{"compound": "elementary step *SiHN(C(CH3)(NCH(CH3)2))(CH(CH3)2) → *iPr-amd + *SiH on CoSi(100) (Co/Si-terminated)", "system": "iPr-amd: N,N'-diisopropylacetamidinate", "method": "rev-vdW-DF2", "remark": "not checked against measurements", "ΔE of reaction with adsorbates at infinite separation [eV]": -0.20}
{"compound": "4H-SiC(0001), with one OH on each top Si atom", "system": "etch step (*C)3Si(OH) + H2O(g) → (*C)2Si(OH)2 + *CH (H2O breaking the Si-C back bond), 0.98 nm² cell", "method": "r2SCAN+rVV10", "remark": "on the hexagonally stacked one of this polytype's two terraces; the saddle covers only a later part of the step", "Si-O distance at the transition state (a bond that the reaction forms) [Å]": 1.74, "C-H distance at the transition state (a bond that the reaction forms) [Å]": 1.43, "scissile O–H bond length in the transition structure [Å]": 1.11, "scissile Si–C bond length in the transition structure [Å]": 2.65, "TS imag. freq. (lower limit) [1/cm]": 771}
{"compound": "gaseous SiHCl2Br", "system": "name: bromodichlorosilane", "method": "ωB97X-D3(BJ)", "d(Si–H) [Å]": 1.466, "centre-to-ligand Si–Cl distance [Å]": 2.028, "d(Si–Br) [Å]": 2.187, "Br–Si–Cl interatomic angle [°]": 109, "Br–Si–H interatomic angle [°]": 110, "angle Cl-Si-Cl [°]": 109}
{"compound": "low-density amorphous InGaZnO4 (5.24 g/cm³)", "system": "O atom (bonded to 2 In, 1 Ga and 1 Zn at 1.83 to 2.36 Å), defect-free, quenched sample 3", "method": "HSE06 on r2SCAN geometries", "remark": "such values missed their lab check; a learned potential made the glass", "C_Q(¹⁷O) [MHz]": -2.72}